Q: What does HSE06 give for orthorhombic Tl$_2$ZrO$_3$ [#62]?
A: The theoretical lowest direct bandgap is 2.15 eV.